Simulation summary

Zr₂PtPdAl₂ [P6̄m2], neutral missing platinum atom (v(Pt)), 36-atom cell, from the pure elements
functional: rev-vdW-DF2
remark: doubtful: it includes the strain energy of another functional's geometry
formation energy: 3.19 eV

Pd8Si [I4/mmm]
functional: PET-MAD-S 1.6 (machine-learned potential)
elastic constant C11: 247.5 GPa
elastic constant C12: 109.5 GPa
elastic constant C13: 157.1 GPa
elastic constant C33: 180.6 GPa
elastic constant C44: 53.84 GPa

Na2LaSbTeS3 [Pm]
functional: PET-OMAD-S (machine-learned potential)
elastic Debye temperature: 202.4 K

LaMnRhGe₂ [I4̄m2], neutral missing rhodium atom (v(Rh)), 30-atom cell
functional: r2SCAN
remark: doubtful: the result may have an error that comes from the set-up or the analysis
net spin moment of the cell: 0.239 μB

Y₄CoAg(100) slab [C2/c], 8.1 Å film
functional: HISS
theoretical band gap: 0.00 eV

Mn2CoGe [P4/mmm]
functional: PBEsol
density of states within about 0.4 eV of the Fermi level: 0.915 states/eV per atom
spin polarisation near the Fermi level: -7.07 %
largest spin moment on one atom: 2.210 μB

In5GaP5As [Pmm2], neutral In vacancy (site 3 of 5), 24-atom cell
functional: r2SCAN
net spin moment of the cell: 1.075 μB
largest spin moment on one atom: 0.130 μB

Ag5F3Br2 [C2/m], (100) surface, 5.1 Å film
functional: PBEsol
ionization potential: 6.00 eV

Y₂Ni₆B [Fm3̄m]
functional: PBEsol
remark: without LO-TO splitting
highest zone-center phonon: 549 cm-1

HfZr₅NbN₇ [R3m], neutral missing zirconium atom (v(Zr)) (site 1 of 5), 42-atom cell
functional: r2SCAN+SOC
density of states within about 0.4 eV of the Fermi level: 0.303 states/eV per atom

wurtzite-derived Mg₂PN₃, niobium replacing magnesium (Nb(Mg)), 1 in 12
functional: HSE06
substitution energy: 3.52 eV

LiH₂SeI [Pmma], neutral lithium self-interstitial (Liᵢ), 40-atom cell, from the pure elements
functional: r2SCAN+D3(BJ)
remark: doubtful: it includes the strain energy of another functional's geometry
formation energy: -0.55 eV